[GGA-PBEsol] (100)-oriented orthorhombic Si1 Ti1 surface [Cmmm, orthorhombic], 7.3 Å thick film: WF = 3.94 eV
[GGA-PBEsol] cubic As3 Ga4 Sb1 [P-43m, cubic]: K0 = 64 GPa